Simulation summary

- tetragonal HgZnTe2 [I-42d]: HSE06+SOC thermopower S (undoped, a direction, 600 K) -473 μV K⁻¹, thermopower S (undoped, a direction, 900 K) -307 μV K⁻¹, S_c (undoped, 600 K) -458 μV K⁻¹, S_c (undoped, 900 K) -293 μV K⁻¹